First-principles data

Formula  Space group  Case  Method  Result
RuRh  I4_1/amd, #141  -  LDA  density of states within about 0.2 eV of the Fermi level 1.222 states/eV per atom; mean Fermi velocity 4.968 10⁵ m/s
Pb2CaSbBr2Cl  P4/mmm, #123  -  HISS  computed band gap 0.00 eV
lithium niobate-type zinc metagermanate  -  -  PBEsol+U  computed smallest direct gap 1.758 eV
TiZr2Pt  Ama2, #40  at the lattice parameters of TiNb2Pt  HSE  computed band gap 0.00 eV